anatase TiO2 with 1 In for Ti and 1 Cl for O in 8 formula units, lowest arrangement found, stress-free, space group Cm
functional: DFT (PBEsol)
remark: not checked against measurements; functionals give different forms of the anatase cell; its symmetry isn't settled
lowest Γ-point optical phonon frequency (24-atom cell, no LO-TO splitting): 18 cm⁻¹
ω_max(Γ) (optical modes, 24-atom cell, no LO-TO splitting): 826 cm⁻¹

a (001) superlattice of rock-salt MgO and BeO, 1 and 1 cation planes in turn, stress-free, space group P21
functional: DFT (PBEsol)
remark: not checked against measurements; the rock-salt cell is probably only metastable
lowest Γ-point optical phonon frequency (8-atom cell, no LO-TO splitting): 227 cm⁻¹
ω_max(Γ) (optical modes, 8-atom cell, no LO-TO splitting): 918 cm⁻¹

perovskite SrTiO3 with 1 Sr replaced by Ba in a supercell of 8 formula units, stress-free, space group R3
functional: DFT (PBEsol)
remark: not checked against measurements; its symmetry isn't settled
lowest Γ-point optical phonon frequency (40-atom cell, no LO-TO splitting): 28 cm⁻¹
ω_max(Γ) (optical modes, 40-atom cell, no LO-TO splitting): 820 cm⁻¹

TiO2:La,Cl (rutile, 2 La_Ti + 2 Cl_O in 8 f.u.), relaxed to zero stress, lowest-energy configuration sampled, SG P1
functional: DFT (PBEsol)
remark: not checked against measurements; the rutile cell is probably only metastable; the rutile cell is partly reconstructed
lowest Γ-point optical phonon frequency (24-atom cell, no LO-TO splitting): 48 cm⁻¹
ω_max(Γ) (optical modes, 24-atom cell, no LO-TO splitting): 800 cm⁻¹

Al-substituted rutile TiO2 (16-f.u. supercell, 2 Al_Ti, 1 oxygen vacancy), lowest-energy arrangement considered, -2% biaxial epitaxial strain, (100) film, space group Cm, No. 8
functional: DFT (PBEsol)
remark: not checked against measurements; the rutile cell can't hold a distortion that may lower it
lowest Γ-point optical phonon frequency (47-atom cell, no LO-TO splitting): 66 cm⁻¹
ω_max(Γ) (optical modes, 47-atom cell, no LO-TO splitting): 896 cm⁻¹

rutile TiO2 with 1 Sn for Ti in 8 formula units, (110) film at +2% biaxial strain, space group Cm
functional: DFT (PBEsol)
remark: not checked against measurements
lowest Γ-point optical phonon frequency (24-atom cell, no LO-TO splitting): 60 cm⁻¹
ω_max(Γ) (optical modes, 24-atom cell, no LO-TO splitting): 783 cm⁻¹

perovskite SrTiO3 with 2 Y for Ti and 1 O vacancy in 4 formula units, lowest arrangement found, stress-free, space group Pm
functional: DFT (PBEsol)
remark: not checked against measurements
lowest Γ-point optical phonon frequency (19-atom cell, no LO-TO splitting): 60 cm⁻¹
ω_max(Γ) (optical modes, 19-atom cell, no LO-TO splitting): 764 cm⁻¹

rutile TiO2 with 1 Ti replaced by Si in a supercell of 8 formula units, (101) epitaxy on MoO2, misfit fully accommodated elastically, film symmetry P1
functional: DFT (PBEsol)
remark: not checked against measurements
lowest Γ-point optical phonon frequency (24-atom cell, no LO-TO splitting): 59 cm⁻¹
ω_max(Γ) (optical modes, 24-atom cell, no LO-TO splitting): 811 cm⁻¹

RP Sr3Ti2O7, pseudomorphic (001) layer, equibiaxial strain -1%, crystal symmetry I4/mmm
functional: DFT (PBEsol)
remark: not checked against measurements
lowest Γ-point optical phonon frequency (24-atom cell, no LO-TO splitting): 39 cm⁻¹
ω_max(Γ) (optical modes, 24-atom cell, no LO-TO splitting): 841 cm⁻¹

RP Ba2HfO4, pseudomorphic (001) layer, equibiaxial strain -2%, crystal symmetry I4/mmm
functional: DFT (PBEsol)
remark: not checked against measurements
lowest Γ-point optical phonon frequency (28-atom cell, no LO-TO splitting): 37 cm⁻¹
ω_max(Γ) (optical modes, 28-atom cell, no LO-TO splitting): 876 cm⁻¹

La-substituted rutile TiO2 (8-f.u. supercell, 2 La_Ti, 1 oxygen vacancy), (101) epilayer commensurately strained on SnO2, most stable atomic arrangement identified, sp. gr. P1
functional: DFT (PBEsol)
remark: not checked against measurements; the rutile cell is probably only metastable; the rutile cell is partly reconstructed; for one orientation of the dopants
lowest Γ-point optical phonon frequency (23-atom cell, no LO-TO splitting): 65 cm⁻¹
ω_max(Γ) (optical modes, 23-atom cell, no LO-TO splitting): 846 cm⁻¹

vacancy-containing BaTiO3 perovskite (1 Ti-site and 2 O-site vacancies in 8 formula units), most stable configuration found, cell and ions fully relaxed, Cm symmetry
functional: DFT (PBEsol)
remark: not checked against measurements
lowest Γ-point optical phonon frequency (37-atom cell, no LO-TO splitting): 77 cm⁻¹
ω_max(Γ) (optical modes, 37-atom cell, no LO-TO splitting): 854 cm⁻¹

rutile TiO2 supercell (8 formula units) with 1 Y and 1 Sb substituting for Ti atoms, most stable of the configurations tested, unstressed C2/m structure
functional: DFT (PBEsol)
remark: not checked against measurements
lowest Γ-point optical phonon frequency (24-atom cell, no LO-TO splitting): 21 cm⁻¹
ω_max(Γ) (optical modes, 24-atom cell, no LO-TO splitting): 806 cm⁻¹

Ruddlesden-Popper-type Sr2TiO4 with 2 La and 2 Sc substituting for Sr and Ti, respectively, per 4 formula units, lowest arrangement found, stress-free, space group Pc
functional: DFT (PBEsol)
remark: not checked against measurements
lowest Γ-point optical phonon frequency (28-atom cell, no LO-TO splitting): 74 cm⁻¹
ω_max(Γ) (optical modes, 28-atom cell, no LO-TO splitting): 770 cm⁻¹

(La, Ta) co-doped anatase TiO2 (1 La_Ti + 1 Ta_Ti in 8 f.u.), relaxed to zero stress, lowest-energy configuration sampled, SG P1
functional: DFT (PBEsol)
remark: not checked against measurements
lowest Γ-point optical phonon frequency (24-atom cell, no LO-TO splitting): 44 cm⁻¹
ω_max(Γ) (optical modes, 24-atom cell, no LO-TO splitting): 915 cm⁻¹

Mg-substituted rutile TiO2 (8-f.u. supercell, 1 Mg_Ti, 1 oxygen vacancy), lowest-energy arrangement considered, 0% biaxial epitaxial strain, (001) film, space group Cm, No. 8
functional: DFT (PBEsol)
remark: not checked against measurements
lowest Γ-point optical phonon frequency (23-atom cell, no LO-TO splitting): 33 cm⁻¹
ω_max(Γ) (optical modes, 23-atom cell, no LO-TO splitting): 846 cm⁻¹